DFT results

When germanium (#227) (compression ∥ [111], all other σ$_{ij}$ = 0) is calculated with HSE06 on r²SCAN geometries (remark: not checked against measurements; a rough estimate, from a coarse k-mesh), the ideal compressive strength (estimated at r2SCAN's peak strain) is 24.9 GPa.

We ran RPBE on tantalum(III) nitride (#187) (WC-type, uniaxial compression along [0001], other stress components relaxed) (remark: not checked against measurements; in r2SCAN an instability sets in before the peak) and found that its ideal compressive strength (first peak of the true stress) is 319.2 GPa and its engineering compressive strain at the peak stress is 25 %.

We ran RPBE on copper (#225) (compression ∥ [111], all other σ$_{ij}$ = 0) (remark: not checked against measurements; in r2SCAN an instability sets in before the peak) and found that its ideal compressive strength (first peak of the true stress) is 24.1 GPa and its engineering compressive strain at the peak stress is 16 %.

We ran GGA-PBEsol on carbon (#227) (compression ∥ [111], all other σ$_{ij}$ = 0) (remark: not checked against measurements) and found that its ideal compressive strength (first peak of the true stress) is 520.4 GPa and its engineering compressive strain at the peak stress is 26.7 %.

When aluminum(III) oxide (#167) (corundum lattice, compressive loading in the [2$\bar{1}$$\bar{1}$0] direction, remaining stresses relaxed to zero) is calculated with HSE06 on r²SCAN geometries (remark: not checked against measurements), the ideal compressive strength (estimated at r2SCAN's peak strain) is 43.8 GPa.

When AlN (P63mc) (wurtzite structure, in compression along [2-1-10], other stresses relaxed) is calculated with HSE06 on r²SCAN geometries (remark: not checked against measurements; in r2SCAN an instability sets in before the peak), the ideal compressive strength (estimated at r2SCAN's peak strain) is 281.6 GPa.

We ran GGA-PBEsol on titanium(III) nitride (#225) (compression ∥ [110], all other σ$_{ij}$ = 0) (remark: not checked against measurements; in r2SCAN an instability sets in before the peak) and found that its ideal compressive strength (first peak of the true stress) is 134.3 GPa and its engineering compressive strain at the peak stress is 25 %.

When lithium metatantalate (#161) (LiNbO$_3$-type, uniaxial compression along [2$\bar{1}$$\bar{1}$0], other stress components relaxed) is calculated with r²SCAN (remark: not checked against measurements), the ideal compressive strength (first peak of the true stress) is 26.3 GPa, the engineering compressive strain at the peak stress is 15.4 % and the ratio of the ideal strength to the Young's modulus is 0.122.

We ran r²SCAN on molybdenum (#229) (compression ∥ [100], all other σ$_{ij}$ = 0) (remark: not checked against measurements) and found that its ideal compressive strength (first peak of the true stress) is 41.4 GPa, its engineering compressive strain at the peak stress is 10.5 % and its ratio of the ideal strength to the Young's modulus is 0.102.

When gallium monoarsenide (#216) (compression ∥ [110], all other σ$_{ij}$ = 0) is calculated with r²SCAN (remark: not checked against measurements; in r2SCAN an instability sets in before the peak), the ideal compressive strength (first peak of the true stress) is 26.5 GPa, the engineering compressive strain at the peak stress is 16.6 % and the ratio of the ideal strength to the Young's modulus is 0.219.

When W (Im-3m) (in compression along [100], other stresses relaxed) is calculated with GGA-PBEsol (remark: not checked against measurements), the ideal compressive strength (first peak of the true stress) is 48.0 GPa and the engineering compressive strain at the peak stress is 11 %.

When gallium mononitride (#186) (B4 structure, compression ∥ [0001], uniaxial stress state) is calculated with HSE06 on r²SCAN geometries (remark: not checked against measurements), the ideal compressive strength (estimated at r2SCAN's peak strain) is 32.8 GPa.